Calculated properties

compound & space group & system & functional & calculated band gap [eV] \\
\hline
rhombohedral InLa3Te6 & R3m & - & BLYP & 0.51 \\
Ti4Si3Ge & P2/m & +4.5% uniaxial strain along [100], other dimensions held & r²SCAN & 0.00 \\
Y2Co2CIn2 & C2/m & at 5 GPa & r²SCAN & 0.00 \\
Na2ZnBr4 & Cmmm & -1% biaxial strain in the (001) plane & HSEsol & 4.38 \\